First-principles data

TPSS run on Ag₂Ni₃SbO₈ (space group R3̄m, no. 166) finished: magnetization M = 0.21 μB per atom